Calculated properties

Within ωB97X-D3(BJ), the pre-reactive complex for the oxidative addition reaction CuI + SiH2Cl2 → CuH(SiHCl2)I in the gas phase (S = 0) is found to have an entropy at 298 K and 1 bar relative to the separated reactants of -136.2 J/(mol K), a Cu-Cl distance (additional bond between the two reactants) of 2.24 Å, a Cu-Cl Mayer bond order (additional bond between the two reactants) of 0.48 and a total Hirshfeld charge on the first reactant's atoms of -0.15 e.
the reactant-side complex along the gas-phase abstraction path from ZrCl4 + CH3 to ZrCl3 + CH3Cl (calculated as a doublet) was studied in ωB97X-D3(BJ), where its entropy at 298 K and 1 bar relative to the separated reactants equals -118.8 J/(mol K), its Zr-C distance (additional bond between the two reactants) equals 2.92 Å, its Zr-C Mayer bond order (additional bond between the two reactants) equals 0.27, its total Hirshfeld charge on the first reactant's atoms equals -0.12 e and its net spin population on the first reactant's atoms equals 0.17.
the initial complex formed between NbCl5 and H2O2 in the gas phase before protolytic cleavage to Nb(OOH)Cl4 and HCl (S = 0) was studied in ωB97X-D3(BJ), where its entropy at 298 K and 1 bar relative to the separated reactants equals -151.0 J/(mol K) and its total Hirshfeld charge on the first reactant's atoms equals -0.12 e.
an intermediate of the gas-phase silylation IrCp(CO)2 + SiH4 → Ir(SiH3)(CO)2 + CpH (multiplicity 1, with Ir–C (breaking) and Ir–Si (forming) as its only reacting bonds) was studied in ωB97X-D3(BJ), where its entropy at 298 K and 1 bar relative to the separated reactants equals -136.9 J/(mol K), its Ir-H distance (additional bond between the two reactants) equals 1.62 Å, its Ir-H Mayer bond order (additional bond between the two reactants) equals 0.79 and its total Hirshfeld charge on the first reactant's atoms equals 0.10 e.